1. Ca7Zn24GeO32 (P1), no spin: B3LYP formation energy per atom -1.9 eV atom⁻¹
2. Ca2ZrO4 (Pbam): r2SCAN meta-GGA formation energy per atom -3.5 eV atom⁻¹
3. Sr2CrNpO6 (C2/m): r2SCAN+U formation energy per atom -3.1 eV atom⁻¹
4. Mn2O8Ti3 (C2/m): r2SCAN+U+rVV10 formation energy per atom -2.9 eV atom⁻¹
5. FeMnZr (Amm2): DFT (PBEsol) formation energy per atom -0.2 eV atom⁻¹
6. O6PtSrTe (P312): r2SCANh formation energy per atom -1.6 eV atom⁻¹
7. Os3Si (P4/mmm): r2SCAN meta-GGA formation energy per atom -0.1 eV atom⁻¹
8. YNi3ZnAl (P-62m): r2SCAN meta-GGA formation energy per atom -0.5 eV atom⁻¹